r2SCAN on HSE06 geometries run on silicon (Si), Au substitutional complexed with a N substitutional, charge -1, spin 1/2, about Cs symmetry, nucleus: Si with 4 Si at 2.36 Å, 5.87 Å from the atom with the most spin, mean of 2 alike finished: net spin within the atom's Voronoi cell = 0.015 electrons
DD-PBE0 on HSE06 geometries run on β-Si3N4 (space group P63/m), B on Si's site next to P on Si's site, charge +1, spin 1/2, about C1 symmetry, nucleus: Si with 4 N at 1.72 to 1.77 Å, 3.25 Å from the atom with the most spin finished: net spin within the atom's Voronoi cell = -0.001 electrons